Computed values

Ti6CSb2 in Fm-3m, (111) facet, 19.1 Å film; PBEsol; E_vac − E_F: 4.04 eV
BaMgAg in I4/mmm, (100) facet, 7.1 Å film; N12; E_vac − E_F: 2.52 eV
Ag3Al4 in R-3m, (11-20) facet, 4.4 Å film; r2SCAN (remark: doubtful: the cells may differ in a second way, such as a distortion that only some of them made, so their differences needn't come from the stated change); E_vac − E_F: 4.32 eV
Mg5Y, (101)-oriented film, about 13 Å thick ({301} on the underlying tetragonal axes), with Ca for the outermost Mg; MGGAC; E_vac − E_F: 2.97 eV
BaAuAgGe2 in I-4m2, (100) facet, 4.6 Å film; r2SCAN+SOC; E_vac − E_F: 3.16 eV
UPtGe in Imm2, (100) facet, 8.7 Å film; PBEsol; E_vac − E_F: 3.97 eV
CaPtSn in P-62m, (10-10) facet, 19.1 Å film; r2SCAN+SOC; E_vac − E_F: 3.08 eV
Y4ZnAl in P4/mmm, (110) facet, 9.9 Å film; r2SCAN; E_vac − E_F: 3.23 eV
BaMnFeP2 in I-4m2, (100) surface, 7.6 Å film; PBEsol; E_vac − E_F: 3.74 eV
Sc4IrNi2 in R-3m, (0001) facet, 14.4 Å film; HSE06; E_vac − E_F: 2.72 eV
WSi in P4/nmm, (101) facet, 11.0 Å film; rev-vdW-DF2; E_vac − E_F: 4.95 eV
NaLi2CrO4 in I-42m, (100) surface, 5.0 Å film; PBEsol; E_vac − E_F: 3.73 eV
Fe4PdNi5 in Pmmm, (110) surface, 4.1 Å film; HSE03; E_vac − E_F: 4.58 eV
In2Sb2Se3Te3 in P1, free-standing 2D crystal, 1 layer; TM (remark: doubtful); E_vac − E_F: 5.30 eV
ZrGa2Al in I-4m2, (100) facet, 5.8 Å film; PBEsol; E_vac − E_F: 4.14 eV
LaAu2ZnGa2 in P-3m1, (11-20) facet, 6.6 Å film; PBEsol; E_vac − E_F: 4.09 eV
TaPd in P4/mmm, (110) facet, 7.9 Å film; r2SCAN+SOC; E_vac − E_F: 4.35 eV
PtPd4Bi in C2/m, (010) facet, 8.5 Å film; r2SCAN; E_vac − E_F: 4.74 eV
Nb4V2C3 in P31m, (10-10) facet, 18.2 Å film; HSE06; E_vac − E_F: 3.30 eV
TiVN in P4/nmm, (100) facet, 4.5 Å film; rVV10; E_vac − E_F: 3.73 eV
Nb4AlB in P4/mcc, (101) facet, 5.8 Å film; r2SCAN+rVV10; E_vac − E_F: 3.86 eV
Au5Ag2Cu in I4/mmm, (100) surface, 8.0 Å film; HISS (remark: doubtful); E_vac − E_F: 4.54 eV
YMnPdSi2, (100) film, about 8 Å thick, with Cu for the outermost Mn; HSE06 (remark: doubtful); E_vac − E_F: 4.18 eV
TaNbWMo, (110)-oriented film, about 9 Å thick, with Co for the outermost Mo; PBEsol; E_vac − E_F: 4.46 eV
TaW2 in C2/m, (001) facet, 12.1 Å film; r2SCAN; E_vac − E_F: 3.79 eV
V3WCr in C2/m, (110) facet, 8.7 Å film; SG4; E_vac − E_F: 3.78 eV
Pd2AgSb, (110)-oriented film, about 9 Å thick (on the ordered crystal's own axes), with Li for the outermost Ag; PBEsol; E_vac − E_F: 4.21 eV
CaMg2Cu2, (010)-oriented film, about 9 Å thick (on the ordered crystal's own axes), with Cd for the outermost Mg; LDA; E_vac − E_F: 3.57 eV
TiRuRhIn in F-43m, (110) facet, 6.6 Å film; N12; E_vac − E_F: 4.02 eV
Hf2Ir in I4/mmm, (100) facet, 6.5 Å film; r2SCAN; E_vac − E_F: 3.59 eV
NiAs-type TiSe in P63/mmc, (11-20) surface, 5.0 Å film; HSE06; E_vac − E_F: 3.76 eV
MnPt7Si2 in I4/mmm, (100) facet, 5.9 Å film; r2SCAN (remark: not the ground state); E_vac − E_F: 5.08 eV